According to DFT (PBEsol), A15 V3Ge (Pm-3n) (-1.5% uniaxial strain along [001]) (remark: doubtful) has a minimum first-shell coordination distance d_min of V of 2.309 angstrom. According to r²SCAN+D3(BJ), V₂S₅ (P2₁/m) has a minimum first-shell coordination distance d_min of V of 2.025 angstrom and a first-shell V bond distance (max.) of 2.602 angstrom.